{"compound": "Zn3Pt", "space_group": "No. 123", "method": "HSE06", "remark": "without LO-TO splitting", "ω_max(Γ) [1/cm]": 179}
{"compound": "Ga2Al5P4Bi3", "space_group": "No. 160", "method": "PET-MAD-S 1.6 (machine-learned potential)", "remark": "without LO-TO splitting", "ω_max(Γ) [1/cm]": 445}